Within r2SCAN+rVV10, a vacuum-separated Hf0.5Zr0.5O2 (110) slab containing 4 cation planes and constructed from the nonpolar orthorhombic structure (space group Pbcn) (indexed on a 5.0 × 5.7 × 5.2 Å cell, Hf and Zr in alternate planes, bare) (remark: not checked against measurements) is found to have a longitudinal surface stress along the 5.21 Å edge of the surface cell (negative if compressive) of -2.89 N/m, a diagonal component of the surface stress tensor perpendicular to the 5.21 Å lattice vector (tension taken as positive) of -0.25 N/m and an absolute value of the shear surface stress τxy with x parallel to the 5.21 Å lattice vector of 0.49 N/m.